DFT results

Au₃Na₂KAs₂ (R3̄m) by SG4 => shear modulus (Hill average) 15.50 GPa, Young's modulus (Hill average) 40.33 GPa, elastic constant C11 53.26 GPa, elastic constant C12 24.57 GPa, elastic constant C13 21.82 GPa, elastic constant C33 60.75 GPa
KRbH₂Cl₄ (I422) by LDA => shear modulus (Hill average) 10.06 GPa, Young's modulus (Hill average) 26.04 GPa, highest zone-centre vibration of the computed cell 1180 cm⁻¹, Poisson's ratio (Hill average) 0.294, longitudinal speed of sound in a polycrystal 3.739 km/s, transverse speed of sound in a polycrystal 2.019 km/s
CdMg₃O₄ (Pmmm) by r2SCAN => shear modulus (Hill average) 99.10 GPa, Young's modulus (Hill average) 247.1 GPa, Poisson's ratio (Hill average) 0.246, longitudinal speed of sound in a polycrystal 7.694 km/s, transverse speed of sound in a polycrystal 4.463 km/s
Pb₃HgSe₃Te (R3m) by GFN1-xTB (tight binding) => shear modulus (Hill average) 15.62 GPa, Young's modulus (Hill average) 40.46 GPa, elastic constant C11 92.51 GPa, elastic constant C12 64.72 GPa, elastic constant C13 16.38 GPa, elastic constant C33 21.63 GPa
ZnVBaF₆ (P312) by MACE-MPA-0+D3(BJ) (machine-learned potential) => shear modulus (Hill average) 18.51 GPa, Young's modulus (Hill average) 50.39 GPa, elastic constant C11 92.86 GPa, elastic constant C12 56.95 GPa, elastic constant C13 47.02 GPa, elastic constant C33 69.12 GPa
InFeBa₂O₆ (Fm3̄m) by HSEsol (remark: not the ground state) => shear modulus (Hill average) 94.29 GPa, Young's modulus (Hill average) 236.9 GPa, elastic constant C11 280.4 GPa, elastic constant C12 103.0 GPa, elastic constant C44 98.20 GPa, largest spin moment on one atom 2.743 μB
ScSr₂SbO₆ (R3̄) by SevenNet-0+D3(BJ) (machine-learned potential) => shear modulus (Hill average) 26.61 GPa, Young's modulus (Hill average) 75.32 GPa, elastic constant C11 229.2 GPa, elastic constant C12 141.9 GPa, elastic constant C13 89.21 GPa, elastic constant C33 237.7 GPa
CsAgC2 (P4/mmm) by optB88-vdW => shear modulus (Hill average) 11.61 GPa, Young's modulus (Hill average) 30.38 GPa, elastic constant C11 24.33 GPa, elastic constant C12 15.73 GPa, elastic constant C13 1.10 GPa
Al₆Ni₂PtCoRu₂ (I4mm) by SevenNet-0 (machine-learned potential) => shear modulus (Hill average) 41.05 GPa, Young's modulus (Hill average) 114.5 GPa, highest zone-centre vibration of the computed cell 332.5 cm⁻¹, energy of mixing from RuPtNiAl3 and RuCoNiAl3 in the P4mm structure 8.785 meV/atom, Poisson's ratio (Hill average) 0.394, longitudinal speed of sound in a polycrystal 5.477 km/s
TiAg5 (P4/mmm) by MACE-MPA-0 (machine-learned potential) => shear modulus (Hill average) 25.69 GPa, Young's modulus (Hill average) 70.13 GPa, elastic constant C11 128.4 GPa, elastic constant C12 49.45 GPa, elastic constant C13 78.46 GPa, elastic constant C33 111.3 GPa
Cu₂AuMg₃ (P3̄m1) by PET-OMat-S (machine-learned potential) => shear modulus (Hill average) 30.99 GPa, Young's modulus (Hill average) 81.04 GPa, elastic constant C11 130.3 GPa, elastic constant C12 48.02 GPa, elastic constant C13 33.21 GPa, elastic constant C33 142.2 GPa
In₃AlCd₂O₈ (R3̄m) by PBEsol => shear modulus (Hill average) 51.77 GPa, Young's modulus (Hill average) 138.9 GPa, highest zone-centre vibration of the computed cell 611.8 cm⁻¹, energy of mixing from CdAl2O4 and CdIn2O4 in the Fd-3m structure 27.38 meV/atom, Poisson's ratio (Hill average) 0.342, longitudinal speed of sound in a polycrystal 5.704 km/s
Zr₃HfO₈ (I4̄2m) by PBEsol => shear modulus (Hill average) 75.82 GPa, Young's modulus (Hill average) 201.3 GPa, highest zone-centre vibration of the computed cell 694.6 cm⁻¹, energy of mixing from HfO2 and ZrO2 in the P42/nmc structure 0.654 meV/atom, Poisson's ratio (Hill average) 0.328, longitudinal speed of sound in a polycrystal 6.370 km/s
Fe₂YP₂ (I4/mmm) by PET-OMat-S (machine-learned potential) => shear modulus (Hill average) 108.1 GPa, Young's modulus (Hill average) 259.8 GPa, elastic constant C11 318.3 GPa, elastic constant C12 109.5 GPa, elastic constant C13 75.20 GPa, elastic constant C33 195.8 GPa
Zr₆C₅ (C2/m) by MACE-MPA-0 (machine-learned potential) => shear modulus (Hill average) 141.0 GPa, Young's modulus (Hill average) 345.9 GPa, Poisson's ratio (Hill average) 0.227, longitudinal speed of sound in a polycrystal 7.908 km/s, transverse speed of sound in a polycrystal 4.702 km/s, elastic Debye temperature 637.5 K
AlZr₄ (I4/m) by EAM (force field) => shear modulus (Hill average) 21.60 GPa, Young's modulus (Hill average) 59.80 GPa, elastic constant C11 108.1 GPa, elastic constant C12 69.59 GPa, elastic constant C13 80.92 GPa, elastic constant C33 96.24 GPa
RbLiPtF6 (P312) by SevenNet-0 (machine-learned potential) => shear modulus (Hill average) 10.83 GPa, Young's modulus (Hill average) 28.53 GPa, elastic constant C11 43.69 GPa, elastic constant C12 22.82 GPa, elastic constant C13 16.32 GPa, elastic constant C33 37.60 GPa
CuSi₂P₃ (Imm2) by PET-OMat-S+D3(BJ) (machine-learned potential) => shear modulus (Hill average) 52.27 GPa, Young's modulus (Hill average) 133.9 GPa, Poisson's ratio (Hill average) 0.281, longitudinal speed of sound in a polycrystal 7.143 km/s, transverse speed of sound in a polycrystal 3.942 km/s, elastic Debye temperature 503.8 K
VP₄ (C2/m) by PET-OMat-S (machine-learned potential) => shear modulus (Hill average) 78.54 GPa, Young's modulus (Hill average) 187.9 GPa, Poisson's ratio (Hill average) 0.196, longitudinal speed of sound in a polycrystal 7.508 km/s, transverse speed of sound in a polycrystal 4.616 km/s, elastic Debye temperature 605.0 K
Pd₂Au₃ (I4/mmm) by PBEsol => shear modulus (Hill average) 44.64 GPa, Young's modulus (Hill average) 124.1 GPa, elastic constant C11 251.1 GPa, elastic constant C12 137.1 GPa, elastic constant C13 173.8 GPa, elastic constant C33 218.8 GPa
AuN₂Te (P1̄) by rVV10 => shear modulus (Hill average) 4.32 GPa, Young's modulus (Hill average) 11.47 GPa, Poisson's ratio (Hill average) 0.329
Ga₂Ni₂Ba (I4/mmm) by SevenNet-0 (machine-learned potential) => shear modulus (Hill average) 18.11 GPa, Young's modulus (Hill average) 49.25 GPa, elastic constant C11 79.96 GPa, elastic constant C12 31.62 GPa, elastic constant C13 63.45 GPa, elastic constant C33 94.71 GPa
Sc₄Ba₃O₉ (R3̄) by MACE-MPA-0 (machine-learned potential) => shear modulus (Hill average) 62.25 GPa, Young's modulus (Hill average) 159.2 GPa, elastic constant C11 227.6 GPa, elastic constant C12 79.98 GPa, elastic constant C13 50.25 GPa, elastic constant C33 264.8 GPa
HgCdSeTe (R3m) by PET-OMAD-S (machine-learned potential) => shear modulus (Hill average) 12.03 GPa, Young's modulus (Hill average) 33.14 GPa, elastic constant C11 68.02 GPa, elastic constant C12 37.51 GPa, elastic constant C13 31.10 GPa, elastic constant C33 69.74 GPa